DFT results

A neutral In monovacancy (site 3 of 5) in In₅AlN₅As in P1 (24-atom supercell, referenced to the pure elements) was studied in DFT (PBEsol) (remark: doubtful: a missing or small moment may come from starting with too little spin, or none), where its energy of formation equals 4.71 eV.

CaMg₂Tl₄Al₂ in C2/m was studied in r2SCAN meta-GGA, where its heat of formation equals -0.01 eV/atom.

Within OFR2, LaScMn6Rh6P8 in P-6m2 is found to have a net spin moment of 0.32 μ_B/atom.

Within DFT (PBEsol), RuIr₃Co₂ in P1̄ (remark: not the ground state) is found to have a unit cell dimension a of 2.655 angstrom, a lattice parameter b of 4.518 angstrom, a c-axis lattice parameter of 6.950 angstrom, a density ρ of 17.16 g/cm3, a mean nearest-neighbor separation of 2.579 angstrom and a mean nearest-neighbour (NN) distance of ruthenium for a coordination number of 12 of 2.600 angstrom.

A neutral Sb-on-Ga antisite defect in Nb₅GaSb₂ in C2/c (32 atoms/cell) was studied in r2SCAN meta-GGA, where its average outward relaxation of the first-neighbor shell around the defect equals 0.072 angstrom and its max. displacement of host atoms equals 0.086 angstrom.

Within HSE06+D3, a 2D sheet of boron monoselenide in P3̄m1 (N = 3 layers) is found to have an E_vac − E_CBM of 2.53 eV.

Within DFT (PBEsol), the (010) surface of Cr2O3 in Immm (7.7 Å film) (remark: not the ground state) is found to have an ionization potential of 4.03 eV.

The (001) surface of K2RuBr6 in C2/m (11.8 Å film) was studied in DFT (PBEsol), where its work function φ equals 5.53 eV.